Simulation summary

- In-Ga-O in the amorphous phase (In:Ga at. ratio 1:1), 12 O atoms (those within 4 Å of the defect) at an O vacancy (charge +2; the missing O was bonded to 3 In and 1 Ga; nearest metals In at 2.4 Å, In at 2.5 Å, Ga at 2.7 Å, In at 2.7 Å and Ga at 3.2 Å): r2SCAN (remark: not checked against measurements; a learned potential made the glass; the structure isn't a minimum in HSE06; without the cell's charged background, about 0.2 eV higher per unit of positive charge) initial-state ⟨E_B(defect) − E_B(no defect)⟩ for the O 1s level of the same atoms 0.20 eV
- amorphous 1:3:2 indium-gallium-zinc oxide, 21 O atoms (those within 4 Å of the defect) at an O vacancy with one H 3.8 Å away (charge -1; as H on metal; the missing O was bonded to 3 Ga; the metals nearest to the vacant site are Ga at 1.4 Å, In at 2.1 Å, Zn at 2.4 Å, Ga at 3.3 Å and Ga at 3.4 Å): r2SCAN (remark: not checked against measurements; a learned potential made the glass; metals trap two of the electrons, and in HSE06 such forms are almost never as stable as charge +1; without the cell's charged background, about 0.2 eV higher per unit of positive charge) initial-state ⟨E_B(defect) − E_B(no defect)⟩ for the O 1s level of the same atoms -0.22 eV
- amorphous In-Ga-Zn oxide (In:Ga:Zn = 1:2:1), 13 O atoms (those within 4 Å of the defect) at an O vacancy (charge +2; the missing O was bonded to 2 Ga and 2 Zn; nearest metals Ga at 2.1 Å, Zn at 2.2 Å, Zn at 2.5 Å, Ga at 2.6 Å and Ga at 3.4 Å): r2SCAN (remark: not checked against measurements; a learned potential made the glass; without the cell's charged background, about 0.2 eV higher per unit of positive charge) initial-state ⟨E_B(defect) − E_B(no defect)⟩ for the O 1s level of the same atoms 0.36 eV
- amorphous Ga-Zn oxide (Ga:Zn = 1:1), 13 non-hydroxyl O atoms (those within 4 Å of the defect) at interstitial H (charge -1; as a hydroxyl; nearest metals Zn at 2.6 Å, Ga at 2.6 Å, Zn at 2.7 Å, Zn at 2.8 Å and Ga at 2.9 Å): r2SCAN (remark: not checked against measurements; a learned potential made the glass; metals trap two of the electrons; without the cell's charged background, about 0.2 eV higher per unit of positive charge) initial-state ⟨E_B(defect) − E_B(no defect)⟩ for the O 1s level of the same atoms -0.14 eV
- Ga-Zn-O in the amorphous phase (Ga:Zn at. ratio 5:1), 11 O atoms (those within 4 Å of the defect) at an O vacancy (charge +2; the missing O was bonded to 3 Ga; nearest metals Ga at 2.2 Å, Ga at 2.4 Å, Ga at 2.5 Å, Ga at 2.5 Å and Ga at 2.8 Å): r2SCAN (remark: not checked against measurements; a learned potential made the glass; includes a lasting rearrangement of the glass; without the cell's charged background, about 0.2 eV higher per unit of positive charge) initial-state ⟨E_B(defect) − E_B(no defect)⟩ for the O 1s level of the same atoms -0.07 eV
- Ga-Zn-O in the amorphous phase (Ga:Zn at. ratio 1:2), 18 O atoms (those within 4 Å of the defect) at an O vacancy with one H 3.8 Å away (charge -1; as H on metal; the missing O was bonded to 2 Ga and 1 Zn; the metals nearest to the vacant site are Zn at 1.7 Å, Ga at 1.8 Å, Zn at 2.1 Å, Zn at 2.4 Å and Zn at 2.8 Å): r2SCAN (remark: not checked against measurements; a learned potential made the glass; metals trap two of the electrons, and in HSE06 such forms are almost never as stable as charge +1; without the cell's charged background, about 0.2 eV higher per unit of positive charge) initial-state ⟨E_B(defect) − E_B(no defect)⟩ for the O 1s level of the same atoms -0.06 eV
- amorphous In-Ga oxide (In:Ga = 1:5), 11 non-hydroxyl O atoms (those within 4 Å of the defect) at interstitial H (charge +1; as a hydroxyl; nearest metals Ga at 2.2 Å, Ga at 2.5 Å, In at 2.6 Å, Ga at 2.8 Å and Ga at 3.0 Å): r2SCAN (remark: not checked against measurements; a learned potential made the glass; without the cell's charged background, about 0.2 eV higher per unit of positive charge) initial-state ⟨E_B(defect) − E_B(no defect)⟩ for the O 1s level of the same atoms 0.15 eV